Calculated properties

gallium aluminum indium nitride Ga3AlIn2N6 (P31m, trigonal) / HSE06@PBE / calculated band-gap energy 2.4 eV
In2NP (P3m1), (11-20) surface, 3.8 Å film / DFT-PBEsol / surface energy 0.5 J m⁻²
Mn3Sn intermetallic (P63/mmc, hexagonal), (0001) surface, 6.4-Å-thick slab / r2SCAN+rVV10 / DOS near EF (about ±0.2 eV) 0.897 states/eV per atom / spin polarization P close to the Fermi level -41.83 % / largest local spin magnetic moment μ_spin 3.405 μB
Ge7Si3 (Imm2, orthorhombic), neutral Va_{Si} (next to 2 Ge and 2 Si), 30-atom supercell, Si-rich conditions / DFT-PBE (remark: doubtful: it includes the strain energy of another functional's geometry) / E_f 2.3 eV
(010)-oriented In3AlGa2P3As3 surface (Cm, monoclinic), 6.1-Å-thick slab / HSE06@PBE / calculated minimum vertical band gap 1.115 eV
Ta5VC6 (C2/m), (100) surface, 19.8 Å film / DFT (r2SCAN) (remark: doubtful: it includes the strain energy of another functional's geometry) / surface energy 1.3 J m⁻²
LiNbO3-type zinc metastannate (R3c, rhombohedral), Al_{Sn}, on 1 of 8 sublattice sites / DFT (r2SCAN) / lattice parameter a 5.235 Å / c 13.97 Å / average nearest-neighbor distance at the 6-coordinate dopant site 1.958 Å / relative change in volume per atom -2.179 %
MnAuZn2 intermetallic (P4/mmm, tetragonal), (110) surface, 7.8-Å-thick slab / DFT-PBEsol / work function Φ 4.7 eV
indium gallium phosphide In5GaP6 (P3m1, trigonal) / DFT-PBE / lattice parameter a 4.163 Å / c 20.40 Å
ScCl3 (R-3), sheet, 3 layers / vdW-DF-C09 / ionization energy 7.9 eV
titanium tantalum silicide TiTaSi4 (F222, orthorhombic) / DFT-PBEsol (remark: doubtful: it includes the strain energy of another functional's geometry) / formation energy from the elements -0.6 eV atom⁻¹
scandium carbide Sc4C3 (R-3m, rhombohedral), N_{C} (6-fold site), N doping level: 16.7% / DFT (LDA) / calculated highest occupied to lowest unoccupied eigenvalue gap 0.000 eV